ScTaO4 (space group Pc), N substituting for O (site 1 of 4), 6.25% N by r2SCAN meta-GGA → net spin magnetization integrated over the cell 0.998 Bohr magnetons, max. atomic spin moment ms 0.536 Bohr magnetons